DFT results

| Compound | Functional | d(Al–H) at the transition state for the bond being cleaved [Å] | Absolute value of the transition-state imaginary frequency, frozen slab [cm⁻¹] | q_Bader(ads) at the TS [e] | Zero-point energy correction to the forward activation energy [eV] |
|---|---|---|---|---|---|
| surface decomposition of AlH3Cl* to AlH2Cl* + H* on the Al termination of Ni2Al3(10-11) | rev-vdW-DF2 | 3.14 | 326 | -1.80 | -0.09 |